Computed values

the aqueous cleavage of the Ge-Si bond of Ge(OH)2F-SiH3 (a cluster model of SiGe) by OH⁻, 3 further explicit waters, etchant at 1 mol/L, an alternative to the lowest path found, associative path
functional: ωB97M-V/SMD//B3LYP-D4
remark: this method missed its lab check; ωB97M-V's barriers for Ge and SiGe are far above those from measured etch rates
Gibbs energy barrier at 25 °C (largest rise from the reactants or any minimum reached first): 118.2 kJ/mol

reaction Rh(C2H4)(Cp)* → Rh(C2H4)* + (Cp)* on Rh(111)
functional: rev-vdW-DF2
remark: DFT didn't follow the whole path
Rh-C distance in the transition state (breaking bond): 2.19 Å
magnitude of the transition state's imaginary frequency (rigid slab): 63 cm-1
net Bader charge on the adsorbate in the transition state: -0.20 e
zero-point correction to the forward barrier: 0.00 eV